First-principles data

| formula | space group | case | method | remark | equilibrium activation energy for diffusion by the vacancy mechanism, relative to its most stable site [eV] |
|---|---|---|---|---|---|
| Re | P6_3/mmc, no. 194 | Fe impurity | optB86b-vdW on r2SCAN geometries | the same calculation in r2SCAN missed its lab check on differences between solutes | 4.93 |
| W | Im-3m, no. 229 | Sc impurity | r2SCAN | this method missed its lab check on differences between solutes | 5.40 |
| Cu | Fm-3m, no. 225 | Sb impurity | RPBE on r2SCAN geometries | the same calculation in r2SCAN missed its lab check on differences between solutes | 1.36 |
| Hf | P63/mmc | dissolved Au | PBEsol on r2SCAN geometries | the same calculation in r2SCAN missed its lab check on differences between solutes | 3.08 |
| Ru | P6_3/mmc, no. 194 | Sb impurity | r2SCAN | this method missed its lab check on differences between solutes | 4.65 |
| Ti | P6_3/mmc, no. 194 | Ca impurity | optB86b-vdW on r2SCAN geometries | the same calculation in r2SCAN missed its lab check on differences between solutes; this route is in doubt | 2.41 |
| Ta | Im-3m | dissolved Rh | optB86b-vdW on r2SCAN geometries | the same calculation in r2SCAN missed its lab check on differences between solutes | 4.55 |
| Zr | P6_3/mmc, no. 194 | Li impurity | optB86b-vdW on r2SCAN geometries | the same calculation in r2SCAN missed its lab check on differences between solutes | 2.65 |
| Os | P63/mmc | dissolved Ta | PBEsol on r2SCAN geometries | the same calculation in r2SCAN missed its lab check on differences between solutes | 6.56 |